First-principles data

Within HSE, I at the Te position in zinc-blende TeZn is found to have a d_min(I–Zn), q = -1 of 2.65 Å and a magnitude of the I displacement from its lattice site for defect charge -1 of 0.47 Å.